crystal  space group  case  method  DOS near EF (about ±0.2 eV) [states/eV per atom]
Pd3PtSi4  Pm, monoclinic  (010) biaxial strain, ε = +3.6%  AM05  0.285